Q: What does LC-ωPBE-D3(BJ)/SMD//B3LYP-D4 give for the aqueous cleavage of the Si-N bond of Si(OH)2-NH in the ring Si(OH)2NH(SiH2NH)3 (a cluster model of silicon nitride) by water (neat H₂O, associative path, 3 added explicit H₂O) (remark: this method missed its lab check)?
A: The reactant-complex free energy at 25 °C, referenced to the free reactants is 11.5 kJ/mol, the Gibbs free energy of the first transition state (Si-O bond formation) relative to the separated reactants at 25 °C is 64.3 kJ/mol, the Gibbs energy change from the separated reactants to the first intermediate (adduct) at 25 °C is 60.3 kJ/mol, the ΔG‡ of TS2 (3 H transfers) measured from the separated reactants at 25 °C is 82.5 kJ/mol, the Gibbs free energy of the second intermediate (adduct) relative to the separated reactants at 25 °C is 38.2 kJ/mol and the G(TS3, Si-N breaking) − ΣG(isolated reactants) at 25 °C is 43.2 kJ/mol.

Q: What does PBEsol ΔSCF on r²SCAN+rVV10 geometries give for an N atom (bonded to 2 H and N, and to Ti of the surface; one of 2 alike) of intact adsorbed N2H4 on TiN(100) (clean surface) (adsorption density 0.86 nm⁻²) (remark: not checked against measurements)?
A: The N 1s CLS (reference: N bonded to 2 H and N in N2H4 gas, adsorbate-free surface WF added) is -1.59 eV.

Task: estimate the scalar-relativistic PBE0 result for a two-atom system of uncharged O and La in free space (energies in the center-of-mass system, collision at zero impact parameter, lowest state found) (remark: not checked against measurements).
Answer: closest-approach distance at 1000 eV 0.4753 Å

Q: What does r²SCAN+rVV10 give for the reaction [C2F3O2]* + Ru(tmm)(CO)3 → [C2F3O2]Ru(tmm)(CO)2* + CO (Ru(tmm)(CO)3 = tricarbonyl(trimethylenemethane)ruthenium) at a full inhibitor layer of CF3COOH (bound by CF3COOH + NH2* → C2O2F3* + NH3; 3.4 per nm²) on amorphous Si3N4 with 4.3 NH2 and 4.3 NH per nm² (1.16 nm² cell) (remark: an unconfirmed saddle; one patch of a glass that a learned potential made; the slab has a lower form)?
A: The qB(reacting O, TS) from Bader charge analysis is -1.19 e, the qB(reacting Ru, TS) from Bader charge analysis is 0.86 e and the qB(reacting C, TS) from Bader charge analysis is 1.17 e.